{"formula": "the aqueous equilibrium [TaO(OH)3(H2O)2] + C2H5NO2 ⇌ [TaO(C2H4NO2)(OH)2(H2O)] + 2 H2O", "case": "ligand, in any protonation state: glycinate", "xc": "ωB97M-V/C-PCM//B3LYP-D4 with no outer waters", "remark": "not checked against measurements, and ωB97M-V/SMD's mean absolute error on binding constants is 8.1 log units", "logarithmic equilibrium constant log K at 25 °C": 9.5}
{"formula": "one Na atom on free-standing graphene with a divacancy whose 4 rim atoms each carry one H", "case": "at the transition state for passing through", "xc": "r2SCAN+rVV10", "distance of the atom from the monolayer mid-plane [Å]": 0.00, "net Bader charge of Na [e]": 0.84, "nearest-neighbor Na–H distance [Å]": 1.96, "nearest-neighbor Na–C distance [Å]": 2.25, "sheet deformation energy [eV]": 1.65}
{"formula": "gas-phase dissociation GaH(NEtMe)⁺ → Ga(NEtMe)⁺ + H", "xc": "ωB97M-V//ωB97X-D3(BJ)", "remark": "not checked against measurements", "E_diss at 0 K [eV]": 2.29}
{"formula": "aqueous cleavage of the Ge-Ge bond of Ge(GeH3)(OH)2-GeH3 (a cluster model of germanium) by HF with H3O⁺", "case": "associative mechanism, 3 additional explicit waters, preformed etchant complex at 1 mol/L", "xc": "PBE0-D3(BJ)/SMD//B3LYP-D4", "remark": "this method missed its lab check; in ωB97M-V/SMD it lies below a neighboring minimum, so is no barrier from that side", "Gibbs free energy of TS3 (2 H transfers) relative to the separated reactants at 25 °C [kJ/mol]": 127.6}
{"formula": "amorphous In-Zn oxide (In:Zn = 1:3)", "case": "O atom (bonded to 2 In and 2 Zn; 3.88 Å from the defect) at interstitial H (charge -1; as a hydroxyl; nearest metals Zn at 2.2 Å, Zn at 2.3 Å, In at 2.5 Å, In at 2.6 Å and In at 2.6 Å)", "xc": "DFT-r2SCAN", "remark": "not checked against measurements; a learned potential made the glass; it may ionize in a larger cell; metals trap two of the electrons, and in HSE06 such forms are almost never as stable as charge +1; includes a lasting rearrangement of the glass; without the cell's charged background, about 0.2 eV higher per unit of positive charge; with the core hole its sign may differ", "initial-state O 1s core-level binding energy shift relative to the O average in the defect-free film [eV]": 0.09, "O 1s binding energy shift without final-state effects, relative to the same atom in the absence of the defect [eV]": -0.09}
{"formula": "Al(CH₃CH(CH₂)CH₃)Cl adsorbate on the RuAl(100) slab with a terminating Al layer", "xc": "RPBE//rev-vdW-DF2", "remark": "the same calculation in rev-vdW-DF2 missed its lab check", "ΔE_form (ref. Al(s), CH₄(g), HCl(g), H₂(g)) [eV]": 1.88}
{"formula": "gaseous Hf(NEtMe)3", "case": "name: tris(ethylmethylamido)hafnium", "xc": "PBE0-D3(BJ)//ωB97X-D3(BJ)", "remark": "not checked against measurements", "VIE [eV]": 5.31, "adiabatic ionisation potential (AIP) for forming the rearranged cation [eV]": 4.81}
{"formula": "amorphous mixed oxide of indium, gallium and zinc in the atomic proportions 2:2:1", "case": "In atom (bonded to 6 O; 2.76 Å from the defect) at interstitial H (charge +1; as a hydroxyl; nearest metals Zn at 2.4 Å, Zn at 2.6 Å, In at 2.7 Å, In at 2.7 Å and In at 2.8 Å)", "xc": "HSE06 on r2SCAN geometries", "remark": "such values missed their lab check, which had only other elements; a learned potential made the glass; the sign means little, as η is near 1", "C_Q(¹¹⁵In) [MHz]": -102}
{"formula": "4H-silicon carbide", "sg": "P6₃mc", "case": "H interstitial neighboring Be substituting for Si, quasi-cubic (k) Si site, total magnetic moment 1 μB for q = 0 and 0 μB for q = -1, metastable configuration for q = -1", "xc": "HISS", "remark": "this method missed its lab check", "acceptor level (0/−) above E_v [eV]": 0.51, "acceptor level (0/−) below E_c [eV]": 3.17}
{"formula": "amorphous form of InGaZnO₄", "case": "Ga atom (bonded to 4 O; 3.56 Å from the defect) at interstitial H (charge -1; as H on metal; nearest metals Zn at 1.7 Å, Zn at 1.7 Å, In at 2.6 Å, Ga at 3.3 Å and Zn at 3.3 Å)", "xc": "LAK on r2SCAN geometries", "remark": "such values missed their lab check; a learned potential made the glass; usually not the lowest form at this charge", "⁷¹Ga NMR quadrupolar coupling parameter C_Q [MHz]": 19.7}
{"formula": "monoclinic hafnium dioxide", "sg": "P2₁/c", "case": "S substituting for O, O site with Hf coordination number 3 and average bond distance 2.08 Å, supercell moment 0 μB for charge +2, 1 μB for charge +1", "xc": "DFT-r2SCAN", "remark": "it has rearranged away from the named sites; one charge is never the lowest (negative U); the host also self-traps holes; such barriers missed their lab check, and real ones can be far lower", "classical hole trapping barrier from configuration-coordinate potential energy curves, defect charge +1 before capture [eV]": 0.04, "nonradiative hole capture barrier in the Marcus approximation, charge state +1 before capture [eV]": 0.03}
{"formula": "initially bare Cu(110), after adsorbing 11.2 Cl per nm²", "case": "removal of one surface atom as Cu(g), 0.72 nm² cell", "xc": "r2SCAN+rVV10", "remark": "not checked against measurements; a rebuilt layer, which a real surface needn't reach; an upper bound", "lowest removal energy found among the sites, with any ligands supplied by the surface [eV]": 4.52}
{"formula": "a-SiO₂ (4.1 OH/nm²)", "case": "Ta atom (in C10H31N5Ta; bonded to 5 N, and to O of the surface) of reacted Ta(NMe2)5 (turned into C10H31N5Ta (with H from the slab, on O)), coverage 0.69 × 10¹⁴ cm⁻²", "xc": "r2SCAN ΔSCF on r2SCAN+rVV10 geometries", "remark": "not checked against measurements; one small patch, and a learned potential made the glass; the surface is metastable, as it has a lower form; other products may be lower; less sure for a transition metal in a compound", "core-level Ta 4f7/2 binding-energy shift (relative to Ta bonded to 5 N in gaseous Ta(NMe2)5) [eV]": 0.60, "initial-state part of the Ta 4f7/2 shift (relative to Ta bonded to 5 N in gaseous Ta(NMe2)5) [eV]": 1.16, "final-state (screening) part of the Ta 4f7/2 shift (relative to Ta bonded to 5 N in gaseous Ta(NMe2)5) [eV]": -0.56}
{"formula": "bond scission of adsorbed CCHCHCHC that gives CHCHC* and CHC* on the Al-terminated (110) surface of Al₃Ti", "xc": "rev-vdW-DF2", "remark": "not checked against measurements", "ΔE_rxn (species adsorbed separately) [eV]": 0.39}
{"formula": "otherwise clean GaN(10-10)", "case": "band of the N-H stretch of NH bonded to three Ga (one mode per cell) at the reacting site before the step H* + H* → H2(g) (at two bonded surface atoms (Ga-H and N-H)), in-plane cell area of 1.3 nm²", "xc": "DFT-PBEsol", "remark": "not checked against measurements", "absolute IR intensity A per cell (E-field perpendicular to the surface) [km/mol]": 3.8}
{"formula": "reaction C₂H₂(g) → 2 CH(g)", "case": "parent molecule: acetylene", "xc": "CCSD(T)//ωB97X-D3(BJ)", "remark": "not checked against measurements", "BDE at 0 K [eV]": 9.77}